First-principles data

Ni-Al compound NiAl in Pm-3m, no. 221, vanadium on the aluminum site by r2SCAN -> net Bader charge of vanadium 1.08 e, V magnetic moment 0 μ_B, relaxation volume 1.0 Å^3, minimum V-Ni distance 2.45 Å, minimum V-Al distance 2.87 Å
V substituted at the W position in non-crystalline Ru₄₆W₂₈N₂₆, site average by r2SCAN (remark: a learned potential made the glass) -> V Bader charge 1.44 e, QTAIM atomic volume of V 9.1 Å^3, atomic magnetic moment of V 0 μ_B, nearest-neighbour distance from V 1.92 Å